Calculations on gaseous LiMe (name: methyllithium) with PBE0-D3(BJ)//ωB97X-D3(BJ) (remark: not checked against measurements; more diffuse functions might bind the anion more) yield an adiabatic EA of 0.43 eV and a vertical detachment energy (VDE) of the anion of 0.42 eV.
Calculations on gaseous nBuSH (name: 1-butanethiol) with PBE0-D3(BJ)//ωB97X-D3(BJ) (remark: not checked against measurements; the ion is at best metastable) yield an adiabatic electron affinity for forming the anion as weakly bound fragments of -0.58 eV and a vertical detachment energy of the anion (weakly bound fragments) of 2.39 eV.
Calculations on gaseous TaHCl2 (name: dichlorohydridotantalum) with PBE0-D3(BJ)//ωB97X-D3(BJ) (remark: not checked against measurements; a ground state's spin is unsure) yield an adiabatic EA of 1.14 eV and a vertical detachment energy (VDE) of the anion of 1.55 eV.
Calculations on gaseous CH3CH2S with ωB97M-V//ωB97X-D3(BJ) (remark: not checked against measurements) yield an adiabatic EA of 1.88 eV.
With ωB97M-V//ωB97X-D3(BJ), we obtain for gaseous AlHCl2 (name: dichlorohydridoaluminium) (remark: not checked against measurements) an adiabatic EA of 0.82 eV and a vertical detachment energy (VDE) of the anion of 1.90 eV.
Calculations on gaseous SiMeCl (name: chloro(methyl)silicon) with B2GP-PLYP-D3(BJ)//ωB97X-D3(BJ) yield an adiabatic EA of 0.81 eV.
With B2GP-PLYP-D3(BJ)//ωB97X-D3(BJ), we obtain for gaseous TiCp(OMe)2 (name: (cyclopentadienyl)dimethoxotitanium) (remark: not checked against measurements; a ground state's spin is unsure; more diffuse functions might bind the anion more; the ion is at best metastable) an adiabatic EA of -0.16 eV and a vertical detachment energy (VDE) of the anion of -0.02 eV.
With PBE0-D3(BJ)//ωB97X-D3(BJ), we obtain for gaseous Zn(NEtMe)2 (name: bis(ethylmethylamido)zinc) (remark: not checked against measurements; the ion is at best metastable) an adiabatic EA of -0.07 eV and a vertical detachment energy (VDE) of the anion of 1.09 eV.
With ωB97M-V//ωB97X-D3(BJ), we obtain for gaseous HfMe(NMe2) (name: (dimethylamido)(methyl)hafnium) (remark: not checked against measurements; the spin-orbit correction may lower a closed shell slightly too much; more diffuse functions might bind the anion more) an adiabatic EA of 0.10 eV.
Calculations on gaseous CH2FO (name: fluoromethoxy radical) with CCSD(T)//ωB97X-D3(BJ) yield an adiabatic EA of 2.52 eV.
Calculations on gaseous Zn(NH2)2 (name: diamidozinc) with ωB97M-V//ωB97X-D3(BJ) (remark: not checked against measurements; the ion is at best metastable) yield an adiabatic EA of -0.30 eV and a vertical detachment energy (VDE) of the anion of 0.41 eV.
Calculations on gaseous CH3CCl2 with ωB97M-V//ωB97X-D3(BJ) (remark: not checked against measurements) yield an adiabatic EA of 1.27 eV.
With r2SCAN-D4//ωB97X-D3(BJ), we obtain for gaseous MoH (name: molybdenum monohydride) (remark: not checked against measurements; a ground state's spin is unsure) an adiabatic EA of 0.36 eV and a vertical detachment energy (VDE) of the anion of 0.36 eV.
With ωB97M-V//ωB97X-D3(BJ), we obtain for gaseous HfCl3(C2H4) (name: trichloro(ethylene)hafnium) (remark: not checked against measurements) an adiabatic EA of 2.46 eV.
With B2GP-PLYP-D3(BJ)//ωB97X-D3(BJ), we obtain for gaseous AlMe2(iBu) (name: isobutyldimethylaluminium) (remark: not checked against measurements; the ion is at best metastable) an adiabatic EA of -0.07 eV and a vertical detachment energy (VDE) of the anion of 0.65 eV.
With ωB97M-V//ωB97X-D3(BJ), we obtain for gaseous ZrFCl2 (name: dichlorofluorozirconium) (remark: not checked against measurements; a ground state's spin is unsure) an adiabatic EA of 1.30 eV and a vertical detachment energy (VDE) of the anion of 1.37 eV.
With PBE0-D3(BJ)//ωB97X-D3(BJ), we obtain for gaseous F2 (name: fluorine) (remark: not checked against measurements) an adiabatic EA (large bond elongation in the anion) of 3.38 eV and a vertical detachment energy of the anion (strongly elongated geometry) of 4.71 eV.
Calculations on gaseous SiH(nPr) (name: hydrido(propyl)silicon) with ωB97M-V//ωB97X-D3(BJ) (remark: not checked against measurements) yield an adiabatic EA of 0.65 eV.
With CCSD(T)//ωB97X-D3(BJ), we obtain for gaseous TiF3 (name: titanium trifluoride) (remark: not checked against measurements; spin-contaminated) an adiabatic EA of 0.98 eV and a vertical detachment energy (VDE) of the anion of 1.20 eV.
With CCSD(T)//ωB97X-D3(BJ), we obtain for gaseous HSO2 (name: hydridodioxosulfur) an adiabatic EA of 2.57 eV.
Calculations on gaseous BCl3(NH3) (name: amminetrichloroboron) with ωB97M-V//ωB97X-D3(BJ) (remark: not checked against measurements; the ion is at best metastable; a dipole-bound anion wouldn't show in this basis) yield an adiabatic electron affinity for forming the anion as weakly bound fragments of -0.32 eV.
With PBE0-D3(BJ)//ωB97X-D3(BJ), we obtain for gaseous Al(NEtMe)3 (name: tris(ethylmethylamido)aluminium) (remark: not checked against measurements; the ion is at best metastable) an adiabatic EA of -0.08 eV and a vertical detachment energy (VDE) of the anion of 0.99 eV.
Calculations on gaseous InCl2(py) (name: dichloro(pyridine)indium) with ωB97M-V//ωB97X-D3(BJ) (remark: not checked against measurements) yield an adiabatic electron affinity for forming the anion as weakly bound fragments of 2.69 eV.
With B2GP-PLYP-D3(BJ)//ωB97X-D3(BJ), we obtain for gaseous Ru(allyl)(CO) (name: (allyl)(carbonyl)ruthenium) (remark: not checked against measurements; a ground state's spin is unsure) an adiabatic EA of 1.42 eV and a vertical detachment energy (VDE) of the anion of 1.56 eV.
With ωB97M-V//ωB97X-D3(BJ), we obtain for gaseous AlCpH2 (name: (cyclopentadienyl)dihydridoaluminium) (remark: not checked against measurements; the ion is at best metastable) an electron affinity (adiabatic, anion rearranged) of 0.00 eV and an E(neutral) − E(anion) at the rearranged anion geometry of 1.13 eV.
With ωB97M-V//ωB97X-D3(BJ), we obtain for gaseous SiMe(tBu) (name: (tert-butyl)(methyl)silicon) (remark: not checked against measurements) an adiabatic EA of 0.52 eV.
With ωB97M-V//ωB97X-D3(BJ), we obtain for gaseous CH3CHCHCH2 (remark: not checked against measurements) an adiabatic EA of 0.44 eV.
With B2GP-PLYP-D3(BJ)//ωB97X-D3(BJ), we obtain for gaseous BH(NH2) (name: amidohydridoboron) (remark: not checked against measurements; more diffuse functions might bind the anion more; the ion is at best metastable) an adiabatic EA of -0.26 eV and a vertical detachment energy (VDE) of the anion of -0.03 eV.
With PBE0-D3(BJ)//ωB97X-D3(BJ), we obtain for gaseous C2F3Cl (name: chlorotrifluoroethylene) (remark: this method's mean absolute error is over its lab check's limit) an adiabatic EA of 0.23 eV.
Calculations on gaseous BCl2(NMe2) (name: dichloro(dimethylamino)borane) with ωB97M-V//ωB97X-D3(BJ) (remark: not checked against measurements; the ion is at best metastable; a dipole-bound anion wouldn't show in this basis) yield an adiabatic EA of -0.69 eV.
Calculations on gaseous TeF4 (name: tellurium tetrafluoride) with B2GP-PLYP-D3(BJ)//ωB97X-D3(BJ) yield an adiabatic EA of 2.09 eV.
Calculations on gaseous Nb(NH2)3 (name: triamidoniobium) with B2GP-PLYP-D3(BJ)//ωB97X-D3(BJ) (remark: not checked against measurements; a ground state's spin is unsure) yield an adiabatic EA of 0.14 eV and a vertical detachment energy (VDE) of the anion of 0.72 eV.